Simulation summary

Formula	System	Theory	Remark	Result
amorphous SiO2 with 4.1 OH/nm²	butanoic acid adsorbed, simulation cell cross-section 1.45 nm²	transition-state theory on rev-vdW-DF2//r2SCAN+rVV10	not checked against measurements; one patch of a glass that a learned potential made; the slab has a lower form	Arrhenius activation energy of molecular desorption (250 °C) 1.15 eV; log10 of the rate constant of molecular desorption in s⁻¹ (150 °C) 4.9; log10 of the rate constant of molecular desorption in s⁻¹ (250 °C) 7.5; log10 of the rate constant of molecular desorption in s⁻¹ (350 °C) 9.3; log10 of the rate constant of molecular desorption in s⁻¹ (450 °C) 10.5
amorphous Si3N4 with surface densities of 4.3 NH2 and 4.3 NH per nm²	Mo(CO)6 adsorbed on a full inhibitor layer of benzenethiol (bound by PhSH + NH2* → C6H5S* + NH3; 3.4 per nm²), simulation cell cross-section 1.16 nm²	transition-state theory on HSE06-D3(BJ)//r2SCAN+rVV10	not checked against measurements; one patch of a glass that a learned potential made; the slab has a lower form; with estimated vibrations	Arrhenius activation energy of molecular desorption (250 °C) 0.39 eV; log10 of the rate constant of molecular desorption in s⁻¹ (150 °C) 11.7; log10 of the rate constant of molecular desorption in s⁻¹ (250 °C) 12.7